Calculated properties

Formula, Space group, System, Functional, Remark, Result
ordered inverse spinel dizinc stannate, P4122, interstitial arsenic atom (As_i), r²SCAN with HSE06 band edges, a lower state may be missing, lowest stable charge state q 0.00 e
"H2O, assisted by NH3, cleaving the Si-Si bond of SiH2-Si in water on an edge of a ten-atom silicon cluster capped with H modelling a (100) surface", -, "3 additional explicit water molecules, 1 M etchant, direct pathway without adduct formation", PBE0-D3(BJ)/SMD//B3LYP-D4, this method missed its lab check, "overall free-energy barrier ΔG‡ (25 °C, largest climb from the reactants or any earlier minimum) 70.5 kJ/mol; per-bond log10 TST rate (rate in s⁻¹) for 1 M etchant at T = 25 °C 0.4"